Calculated properties

cubic Sc4Te3Se in Pm-3m, No. 221 | r2SCAN meta-GGA (remark: doubtful: the cell and its end members may not have kept one structure) | energy of mixing ΔE_mix (reference states: ScSe and ScTe, both in space group Fm-3m): 46.26 meV per atom